Compound & Symmetry & System & lab value & Functional & Remark & Result \\
\hline
HfZrO4 & Pc & (010) surface, 15.1 Å film & - & PBEsol & - & ionization potential 7.1 eV \\
MgCd2Zn3O6 & Cm & neutral Cd monovacancy (VCd) (site 2 of 2), 36-atom simulation cell & - & r²SCAN & - & total magnetic moment per cell 2 Bohr magnetons; highest spin magnetic moment among all atomic sites 0.330 Bohr magnetons \\
Ti2HfCN2 & I4/mmm & (110) slab, thickness t = 8.9 Å & - & PBEsol & - & D(E) averaged from about 0.2 eV below to about 0.2 eV above E_F 0.305 states/eV per atom \\
Fe & Fm-3m & (001) surface, 3.4 Å film & - & PBE & doubtful & D(E) averaged from about 0.2 eV below to about 0.2 eV above E_F 2.474 states/eV per atom \\
Y2ScAlO6 & P-6m2 & - & - & HSE03 & - & calculated minimum direct energy gap 4.600 eV \\
BaCdSbF & P4/nmm & (100) surface, 9.3 Å film & - & HSE06@PBE & - & calculated minimum direct energy gap 1.311 eV \\
2H-SiC & P63mc & (11-20) surface, 7.7 Å film, hydrogen-capped & - & SevenNet-l3i5 (machine-learned potential) & - & surface energy γ relative to the bulk crystal and gas-phase H2 -0.086 J/m² \\
Ca3ZnCu2O6 & P2/m & - & - & PBE & - & D(E) averaged from about 0.4 eV below to about 0.4 eV above E_F 0.146 states/eV per atom \\
Ga2Al2P3As & Cm & (010) surface, 7.9 Å film & - & PBE & - & specific surface energy 0.8 J/m² \\
FeNiB2 & - & slab model of the (010) surface, thickness: approx. 9 Å, indexing: ordered cell, substitution: Mn for outermost Fe & - & LDA & - & D(E) averaged from about 0.2 eV below to about 0.2 eV above E_F 0.450 states/eV per atom; spin polarisation in the vicinity of the Fermi level -19.95 %; highest spin magnetic moment among all atomic sites 1.940 Bohr magnetons \\
GeSi7 & P-42m & -2.25% biaxial strain in the (001) plane & - & r²SCAN & - & calculated width of the largest electronic gap close to E_F 0.360 eV; calculated electronic gap between occupied and empty levels 0.360 eV \\
hexagonal V2N & - & - & - & revPBE & - & D(E) averaged from about 0.4 eV below to about 0.4 eV above E_F 0.589 states/eV per atom \\
AlZr & P-6m2 & (11-20) slab, thickness t = 9.2 Å & - & EAM (force field) & - & specific surface energy 1.3 J/m² \\
TaSnS2 & P63/mmc & neutral S monovacancy (VS), 32-atom simulation cell & - & r²SCAN & - & D(E) averaged from about 0.4 eV below to about 0.4 eV above E_F 0.304 states/eV per atom \\
L10 NiFe & P4/mmm & - & Fe0.5Ni0.5 (alloy, Fm-3m): ordered moment 2.6 μB (for Fe, neutron diffraction and magnetometry) & WC & - & D(E) averaged from about 0.2 eV below to about 0.2 eV above E_F 0.631 states/eV per atom; mean Fermi speed 4.495 10⁵ m/s; spin polarisation in the vicinity of the Fermi level -24.55 %; highest spin magnetic moment among all atomic sites 2.518 Bohr magnetons \\
Mg4SiGe & R-3m & neutral Si monovacancy (VSi), +1.6% equibiaxial strain in (0001) ∥ cubic {111}, supercell size: 24 atoms & - & PBE & - & average outward relaxation of the first-neighbor shell around the defect -0.035 angstrom; maximum change in position of a host atom 0.089 angstrom \\